## InAl5Sb6 (space group P31m), -1.2% biaxial strain in the (10-10) plane
GLLB-SC results
harmonic mean of the directional hole effective masses: 0.233 mₑ

## ordered PbZr₀.₅Hf₀.₅O₃ (space group R3m), +0.8% strain applied along the [0001] axis
HSE06@PBE results
theoretical minimum direct band gap: 4.118 eV

## GeO₅W (space group I4mm), external pressure of 1.5 GPa
DFT (PBEsol) results
average volume per atom: 15.9 Å3/atom

## NbRh₃ (space group Pm3̄m)
DFT (r2SCAN) results
second-order elastic constant C44: 192.6 GPa